{"formula": "clean Cu(111) surface", "case": "reaction HfCp(OMe)3 → Hf(C5H5)(OMe)2* + OMe* (HfCp(OMe)3 = (cyclopentadienyl)trimethoxohafnium) at a full inhibitor layer of acetic acid (bound by AcOH → C2H3O2* + ½ H2; 6.7 per nm²), 1.48 nm² surface unit cell", "xc": "r2SCAN+rVV10", "remark": "an unconfirmed saddle; the inhibitors move aside, over an unknown barrier", "Bader charge of the reacting Cu atom at the transition state [e]": 0.29, "Bader charge of the reacting Hf atom at the transition state [e]": 2.59, "Bader charge of the reacting O atom at the transition state [e]": -1.14}